At the r2SCAN+U+rVV10 level, MnSrRbCl5 (space group C2/c, #15) shows a fully spin-polarised energy range at the top of the valence band of 0.70 eV and a spin splitting between the conduction band edges of 0.26 eV.